amorphous Ga-Zn oxide (Ga:Zn = 5:1), O atom (bonded to 2 Ga and 1 Zn at 1.83 to 1.98 Å), defect-free, quenched sample 1 / LAK on r2SCAN geometries (remark: such values missed their lab check; a learned potential made the glass) / electric quadrupole coupling constant C_Q of the O-17 nucleus: 4.30 MHz
InGaZnO₄ quenched into the amorphous state at 3 K ps⁻¹, O atom (bonded to 2 Ga and 1 Zn; 2.63 Å from the defect) at interstitial H (charge -1; as H on metal; nearest metals Zn at 1.8 Å, In at 2.0 Å, Zn at 2.1 Å, Ga at 3.1 Å and Ga at 3.4 Å) / HSE06 on r2SCAN geometries (remark: such values missed their lab check; a learned potential made the glass; usually not the lowest form at this charge; includes a lasting rearrangement of the glass) / electric quadrupole coupling constant C_Q of the O-17 nucleus: 5.43 MHz
In-Ga-Zn oxide (amorphous, 3:1:1 metal atomic ratio), O atom (bonded to 4 In; 2.84 Å from the defect) at interstitial H (charge +1; as a hydroxyl; nearest metals In at 2.6 Å, In at 2.6 Å, In at 2.8 Å, In at 2.9 Å and In at 3.1 Å) / r2SCAN (remark: such values missed their lab check; a learned potential made the glass) / electric quadrupole coupling constant C_Q of the O-17 nucleus: 1.83 MHz / ηQ: 0.40
In-Ga-Zn oxide (amorphous, 5:1:3 metal atomic ratio), O atom (bonded to 3 In and 1 Zn; to 2 In and 1 Zn without the defect; 2.75 Å from the defect) at an O vacancy holding one H (charge +1; as H on metal; the missing O was bonded to 3 In and 1 Zn; nearest metals Zn at 1.6 Å, In at 2.1 Å, In at 2.6 Å, Zn at 3.0 Å and In at 3.0 Å) / LAK on r2SCAN geometries (remark: such values missed their lab check; a learned potential made the glass) / electric quadrupole coupling constant C_Q of the O-17 nucleus: -2.09 MHz
In-Ga-Zn oxide (amorphous, 1:3:2 metal atomic ratio), O atom (bonded to 2 Ga and 1 Zn; 3.83 Å from the defect) at an O vacancy holding one H (charge -1; as H on metal; the missing O was bonded to 1 Ga and 3 Zn; nearest metals Ga at 1.6 Å, Zn at 1.6 Å, Ga at 2.0 Å, Ga at 3.2 Å and Ga at 3.3 Å) / LAK on r2SCAN geometries (remark: such values missed their lab check; a learned potential made the glass; it may ionize in a larger cell; metals trap two of the electrons, and in HSE06 such forms are almost never as stable as charge +1) / electric quadrupole coupling constant C_Q of the O-17 nucleus: 4.47 MHz
In-Ga-Zn oxide (amorphous, 3:1:2 metal atomic ratio), O atom (bonded to 4 Zn; 2.66 Å from the defect) at interstitial H (charge -1; as H on metal; nearest metals Ga at 1.6 Å, Zn at 2.1 Å, In at 3.1 Å, Zn at 3.2 Å and In at 3.3 Å) / LAK on r2SCAN geometries (remark: such values missed their lab check; a learned potential made the glass; usually not the lowest form at this charge; includes a lasting rearrangement of the glass) / electric quadrupole coupling constant C_Q of the O-17 nucleus: -0.91 MHz
amorphous In-Zn oxide (In:Zn = 1:3), O atom (bonded to 2 In and 2 Zn; 3.22 Å from the defect) at interstitial H (charge +1; as a hydroxyl; nearest metals Zn at 2.4 Å, Zn at 2.5 Å, Zn at 2.5 Å, Zn at 2.5 Å and In at 2.6 Å) / LAK on r2SCAN geometries (remark: such values missed their lab check; a learned potential made the glass) / electric quadrupole coupling constant C_Q of the O-17 nucleus: -1.19 MHz
amorphous Ga2O3, O atom (bonded to 3 Ga; 2.46 Å from the defect) at interstitial H (charge +1; as a hydroxyl; nearest metals Ga at 2.3 Å, Ga at 2.4 Å, Ga at 2.4 Å, Ga at 2.8 Å and Ga at 3.0 Å) / HSE06 on r2SCAN geometries (remark: such values missed their lab check; a learned potential made the glass) / electric quadrupole coupling constant C_Q of the O-17 nucleus: 5.83 MHz